Simulation summary

G0W0@ωB97X-D3(BJ)//ωB97X-D3(BJ) run on gaseous i-C3F7CN, name: heptafluoroisobutyronitrile finished: binding energy of the occupied level numbered 7 from the HOMO, degenerate sets counted once = 16.8 eV, binding energy of the occupied level numbered 8 from the HOMO, degenerate sets counted once = 17.2 eV, binding energy of the occupied level numbered 9 from the HOMO, degenerate sets counted once = 17.6 eV, binding energy of the occupied level numbered 10 from the HOMO, degenerate sets counted once = 18.1 eV
G0W0@ωB97X-D3(BJ)//ωB97X-D3(BJ) run on gaseous Ta(NtBu)H2, name: (tert-butylimido)dihydridotantalum (remark: not checked against measurements) finished: binding energy of the occupied level numbered 7 from the HOMO, degenerate sets counted once = 12.5 eV, binding energy of the occupied level numbered 8 from the HOMO, degenerate sets counted once = 13.1 eV, binding energy of the occupied level numbered 9 from the HOMO, degenerate sets counted once = 13.9 eV, binding energy of the occupied level numbered 10 from the HOMO, degenerate sets counted once = 15.2 eV, binding energy of the occupied level numbered 11 from the HOMO, degenerate sets counted once = 15.4 eV, binding energy of the occupied level numbered 12 from the HOMO, degenerate sets counted once = 17.7 eV
G0W0@ωB97X-D3(BJ)//ωB97X-D3(BJ) run on gaseous Sc(OMe)2, name: dimethoxoscandium (remark: not checked against measurements) finished: binding energy of the occupied level numbered 7 from the HOMO, degenerate sets counted once = 21.6 eV, binding energy of the occupied level numbered 8 from the HOMO, degenerate sets counted once = 29.7 eV, binding energy of the occupied level numbered 9 from the HOMO, degenerate sets counted once = 38.4 eV, binding energy of the occupied level numbered 10 from the HOMO, degenerate sets counted once = 38.8 eV
G0W0@ωB97X-D3(BJ)//ωB97X-D3(BJ) run on gaseous Pt(CO)2(PH3), name: dicarbonyl(phosphine)platinum (remark: not checked against measurements) finished: binding energy of the occupied level numbered 7 from the HOMO, degenerate sets counted once = 14.6 eV, binding energy of the occupied level numbered 8 from the HOMO, degenerate sets counted once = 15.5 eV, binding energy of the occupied level numbered 9 from the HOMO, degenerate sets counted once = 15.7 eV, binding energy of the occupied level numbered 10 from the HOMO, degenerate sets counted once = 16.5 eV, binding energy of the occupied level numbered 11 from the HOMO, degenerate sets counted once = 18.7 eV, binding energy of the occupied level numbered 12 from the HOMO, degenerate sets counted once = 19.0 eV
G0W0@ωB97X-D3(BJ)//ωB97X-D3(BJ) run on gaseous Zr(NH2)2(NMe2)2, name: diamidobis(dimethylamido)zirconium (remark: not checked against measurements) finished: binding energy of the occupied level numbered 7 from the HOMO, degenerate sets counted once = 12.9 eV, binding energy of the occupied level numbered 8 from the HOMO, degenerate sets counted once = 13.7 eV, binding energy of the occupied level numbered 9 from the HOMO, degenerate sets counted once = 14.9 eV, binding energy of the occupied level numbered 10 from the HOMO, degenerate sets counted once = 15.3 eV, binding energy of the occupied level numbered 11 from the HOMO, degenerate sets counted once = 15.4 eV, binding energy of the occupied level numbered 12 from the HOMO, degenerate sets counted once = 15.6 eV
G0W0@ωB97X-D3(BJ)//ωB97X-D3(BJ) run on gaseous InMeF, name: fluoro(methyl)indium (remark: not checked against measurements) finished: binding energy of the occupied level numbered 7 from the HOMO, degenerate sets counted once = 14.6 eV, binding energy of the occupied level numbered 8 from the HOMO, degenerate sets counted once = 14.6 eV, binding energy of the occupied level numbered 9 from the HOMO, degenerate sets counted once = 14.7 eV, binding energy of the occupied level numbered 10 from the HOMO, degenerate sets counted once = 22.3 eV, binding energy of the occupied level numbered 11 from the HOMO, degenerate sets counted once = 24.8 eV, binding energy of the occupied level numbered 12 from the HOMO, degenerate sets counted once = 25.0 eV
G0W0@ωB97X-D3(BJ)//ωB97X-D3(BJ) run on gaseous La(SH)2, name: bis(sulfanyl)lanthanum (remark: not checked against measurements) finished: binding energy of the occupied level numbered 7 from the HOMO, degenerate sets counted once = 26.3 eV
G0W0@ωB97X-D3(BJ)//ωB97X-D3(BJ) run on gaseous TiF2(OH), name: difluoro(hydroxo)titanium (remark: not checked against measurements) finished: binding energy of the occupied level numbered 7 from the HOMO, degenerate sets counted once = 31.0 eV, binding energy of the occupied level numbered 8 from the HOMO, degenerate sets counted once = 35.5 eV
G0W0@ωB97X-D3(BJ)//ωB97X-D3(BJ) run on gaseous Ta(NH2)3, name: triamidotantalum (remark: not checked against measurements) finished: binding energy of the occupied level numbered 7 from the HOMO, degenerate sets counted once = 26.0 eV
G0W0@ωB97X-D3(BJ)//ωB97X-D3(BJ) run on gaseous RhCl, name: rhodium monochloride (remark: not checked against measurements) finished: binding energy of the occupied level numbered 7 from the HOMO, degenerate sets counted once = 11.5 eV, binding energy of the occupied level numbered 8 from the HOMO, degenerate sets counted once = 11.7 eV, binding energy of the occupied level numbered 9 from the HOMO, degenerate sets counted once = 11.8 eV, binding energy of the occupied level numbered 10 from the HOMO, degenerate sets counted once = 12.6 eV, binding energy of the occupied level numbered 11 from the HOMO, degenerate sets counted once = 23.0 eV
G0W0@ωB97X-D3(BJ)//ωB97X-D3(BJ) run on gaseous Y(NMe2)3, name: tris(dimethylamido)yttrium (remark: not checked against measurements) finished: binding energy of the occupied level numbered 7 from the HOMO, degenerate sets counted once = 13.4 eV, binding energy of the occupied level numbered 8 from the HOMO, degenerate sets counted once = 14.6 eV, binding energy of the occupied level numbered 9 from the HOMO, degenerate sets counted once = 15.0 eV, binding energy of the occupied level numbered 10 from the HOMO, degenerate sets counted once = 15.7 eV, binding energy of the occupied level numbered 11 from the HOMO, degenerate sets counted once = 19.4 eV, binding energy of the occupied level numbered 12 from the HOMO, degenerate sets counted once = 22.4 eV
G0W0@ωB97X-D3(BJ)//ωB97X-D3(BJ) run on gaseous Mn(CO)2, name: dicarbonylmanganese (remark: not checked against measurements) finished: binding energy of the occupied level numbered 7 from the HOMO, degenerate sets counted once = 15.4 eV, binding energy of the occupied level numbered 8 from the HOMO, degenerate sets counted once = 18.4 eV, binding energy of the occupied level numbered 9 from the HOMO, degenerate sets counted once = 34.1 eV